Calculated properties

With r²SCAN with HSE06 band edges, we obtain for a Si-site vacancy in okayamalite (B₂Ca₂O₇Si) (remark: further charges may be stable) a ZPL position for electron capture by a center of charge -2 of 3.89 eV, a d_FC (electron capture, initial charge state -2) of 4.22 eV, an average phonon energy ⟨ħω⟩ for electron trapping at a defect of charge -2 of 80 meV, a lower bound on the HR factor for electron capture at charge -2 of 52.6 and a classical NMP barrier (e⁻ capture, initial charge state -2) of 0.01 eV.